Ti(N(CH3)2)2Cl2 adsorbed on Al-terminated γ-TiAl(110) precovered with 3.7 N(CH3)2 per nm² (lateral cell area: 1.37 nm²) was studied in RPBE//rev-vdW-DF2 (remark: a rough estimate, and no saddle), where its energy barrier for the molecule to penetrate the adlayer, relative to the gas phase equals 3.52 eV.

Within optB88-vdW//rev-vdW-DF2, SiH2Cl2 adsorbed on Si-terminated NbSi2(10-12) precovered with 3.9 N(CH3)2 per nm² (1.53 nm² cell) (remark: a rough estimate, and no saddle; the path's top lies elsewhere) is found to have an energy barrier for the molecule to penetrate the adlayer, relative to the gas phase of 0.16 eV.

Ir(CH2CHCH2)3 on CH2CHCH2-precovered Ir(211) (2.2 CH2CHCH2/nm²) (lateral cell area: 1.82 nm²) was studied in rev-vdW-DF2 (remark: a rough estimate, and no saddle; the path's top lies elsewhere), where its energy barrier for the molecule to penetrate the adlayer, relative to the gas phase equals 0.86 eV.

Ti(CH3CH(CH3)O)4 adsorbed on Si-terminated C54-TiSi2(111) precovered with 4.4 I per nm² (1.82 nm² cell) was studied in r2SCAN+rVV10//rev-vdW-DF2 (remark: a rough estimate, and no saddle; the path's top lies elsewhere), where its energy barrier for the molecule to penetrate the adlayer, relative to the gas phase equals 0.95 eV.

Within r2SCAN+rVV10//rev-vdW-DF2, Si3H8 adsorbed on Si-terminated Mo3Si(110) precovered with 7.4 Br per nm² (1.35 nm² cell) (remark: a rough estimate, and no saddle) is found to have an energy barrier for the molecule to penetrate the adlayer, relative to the gas phase of 0.79 eV.